1. orthorhombic SrCaAgGa [No. 38]: r²SCAN reflectivity for light of wavelength 450 nm 49 %, reflectivity for light of wavelength 550 nm 55 %, reflectivity for light of wavelength 633 nm 67 %, reflectivity for light of wavelength 650 nm 68 %
2. trigonal Li3PmBi2 [No. 164]: r²SCAN reflectivity for light of wavelength 450 nm 44 %, reflectivity for light of wavelength 550 nm 39 %, reflectivity for light of wavelength 633 nm 44 %, reflectivity for light of wavelength 650 nm 45 %
3. rhombohedral Ca3Ag8Au [No. 160]: r²SCAN reflectivity for light of wavelength 450 nm 60 %, reflectivity for light of wavelength 550 nm 73 %, reflectivity for light of wavelength 633 nm 77 %, reflectivity for light of wavelength 650 nm 78 %
4. hexagonal Sc10PdAg3 [No. 194]: r²SCAN reflectivity for light of wavelength 450 nm 49 %, reflectivity for light of wavelength 550 nm 55 %, reflectivity for light of wavelength 633 nm 55 %, reflectivity for light of wavelength 650 nm 56 %